Calculated properties

alpha-Mg3Bi2 (space group P-3m1), (11-20) surface, 4.7 Å film
functional: DFT-HSE06
IP: 4.82 eV

zirconium beryllium silicide ZrBeSi (space group P6_3/mmc), neutral vacancy on the silicon sublattice, supercell of 24 atoms
functional: DFT-PBEsol
remark: doubtful
net spin magnetisation per cell: 0.490 μB
largest on-site spin moment: 0.027 μB

ordered Sc0.75Al0.25N (space group P2_1/m), (010) slab, film 4.6 angstroms in thickness
functional: DFT-PBEsol
surface energy per unit area: 2.92 J m⁻²

cadmium zinc chloride Cd2ZnCl6 (space group C2/m)
functional: revPBE+D3(BJ)
remark: doubtful: it includes the strain energy of another functional's geometry
enthalpy of formation: -1.19 eV atom⁻¹

NbWAl10 intermetallic (space group P312), neutral vacancy on the aluminum sublattice (site 3 of 5), 36-atom supercell, referenced to the pure elements
functional: DFT-PBE
E_f: 2.02 eV

L11 PtPd, neutral vacancy on the palladium sublattice, supercell of 32 atoms
functional: DFT (LDA)
remark: doubtful
DOS near E_F (about ±0.4 eV): 1.520 states/eV per atom

Mo4STe7 (space group P3m1), Sn substituting for Mo (site 2 of 4), 1 in 12
functional: rev-vdW-DF2
remark: doubtful: the moment doesn't fit the electron count, so bands are partly filled on this k-mesh
net spin magnetisation per cell: 0.930 μB
largest on-site spin moment: 0.334 μB

tungsten (W), (111)-oriented film, thickness ~7 Å, Nb replacing the outermost W atoms
functional: DFT (LDA)
calculated VBM–CBM gap: 0.00 eV

KHg2 intermetallic (space group Imma), sodium atom occupying a potassium lattice site, 1-in-8 replacement
functional: PET-OMAD-S (machine-learned potential)
substitution energy: 0.14 eV

vanadium mercury germanide V6HgGe (space group Pm-3)
functional: DFT-PBEsol
remark: doubtful
DOS near E_F (about ±0.4 eV): 1.383 states/eV per atom

Sn3S5Se (space group Cm)
functional: PBE+D3(BJ)
cell length a: 13.34 angstrom
b: 3.698 angstrom
c-axis length: 8.670 angstrom
conventional unit-cell parameter β: 103.8 °

TaNbS2Te2, free-standing 2D crystal
functional: DFT-PBE
calculated VBM–CBM gap: 0.00 eV